First-principles data

monoclinic VFe2Pt2(110) (space group C2/m, #12), 9.5 Å slab
functional: r2SCAN
remark: doubtful
density of states within about 0.2 eV of the Fermi energy: 0.756 states/eV per atom
spin polarization near the Fermi level: -44.57 %
maximum local spin moment: 3.144 μB